Simulation summary

We ran RPBE on an interstitial nitrogen impurity at the (101) twin plane of NiSi (MnP prototype) (areal solute density 0.99 atoms/nm²) (remark: not checked against measurements; a lower structure may exist) and found that its E_seg (best site, relative to the matching site in bulk NiSi, negative if bound) is -1.07 eV.